At the r²SCAN level, near-interface N_O plus H in an a-HfO$_{2}$/a-In$_{3}$GaZn$_{2}$O$_{8}$ stack (distance from interface 1 into the amorphous In$_{3}$GaZn$_{2}$O$_{8}$: 6.4 Å) (remark: one site in one model; not checked against measurements) shows a hydrogen binding energy with respect to interstitial H 6.3 Å into amorphous In$_{3}$GaZn$_{2}$O$_{8}$ (positive = bound), Fermi level at the conduction-band minimum of amorphous In$_{3}$GaZn$_{2}$O$_{8}$ of 1.00 eV.